First-principles data

crystal & system & theory & remark & indium-115 quadrupolar coupling C_Q [MHz] & ηQ \\
\hline
amorphous In-Zn oxide (In:Zn = 2:1) & In atom (with a share of the trapped electrons; neighbours O at 2.08, 2.13 and 2.13 Å; nearest metal In at 2.71 Å; 3.49 Å from the defect) at interstitial H (charge -1; as a hydroxyl; nearest metals Zn at 2.2 Å, In at 2.6 Å, Zn at 2.9 Å, In at 3.1 Å and In at 3.1 Å) & r²SCAN & such values missed their lab check, which had only other elements; a learned potential made the glass; the structure isn't a minimum in HSE06; it may ionize in a larger cell; metals trap two of the electrons, and in HSE06 such forms are almost never as stable as charge +1; includes a lasting rearrangement of the glass & 129 & 0.79 \\